First-principles data

When an O atom (bonded to 1 In, 1 Ga and 1 Zn at 1.84 to 2.10 Å) in InGaZnO4 (amorphous) (melt-quench model no. 6, without defects) is calculated with HSE06 on r²SCAN geometries (remark: such values missed their lab check; a learned potential made the glass; the sign means little, as η is near 1), the quadrupole coupling C_Q of ¹⁷O is -5.67 MHz.